- F (space group Cmce), at 4 GPa: B3LYP theoretical smallest direct gap 6.340 eV
- calcium ferrite-type CaAl2O4 (space group Pnma), +3% biaxial strain in the (001) plane, other dimensions held: r2SCAN theoretical smallest direct gap 5.532 eV
- S (space group P2<sub>1</sub>/c), at 3 GPa: r2SCAN+D3(BJ) theoretical smallest direct gap 2.115 eV
- VCsCl<sub>6</sub> (space group F-43m): r2SCAN+SOC theoretical smallest direct gap 1.129 eV
- CoLiCl<sub>3</sub> (space group Cmc2<sub>1</sub>), magnetic moments reversed on every other (001) plane: r2SCAN+D3(BJ) theoretical smallest direct gap 1.621 eV
- MoCa<sub>2</sub>O<sub>5</sub> (space group C2): r2SCAN theoretical smallest direct gap 3.375 eV
- RbNa2Bi (space group Fm-3m): M06 theoretical smallest direct gap 0.796 eV
- Be<sub>2</sub>Si<sub>2</sub>PAs<sub>3</sub> (space group C2): TPSS theoretical smallest direct gap 1.113 eV
- FeCdRbCsH<sub>6</sub> (space group P3m1): rSCAN theoretical smallest direct gap 1.756 eV
- C<sub>2</sub>H<sub>6</sub>Hg<sub>2</sub>O<sub>6</sub>Se<sub>2</sub> (space group C2/c), at 6 GPa: RS-DDH theoretical smallest direct gap 3.944 eV
- C<sub>3</sub>H<sub>9</sub>In (space group P4<sub>2</sub>/n), at 1.5 GPa: rVV10 theoretical smallest direct gap 3.616 eV
- ordered Sn<sub>1.5</sub>Ge<sub>1.5</sub>Cl<sub>8</sub> (space group P1), uniaxial strain ∥ [100]: +3%: HSE06 theoretical smallest direct gap 2.417 eV, hole mass (harmonic mean over directions) 1.078 m_e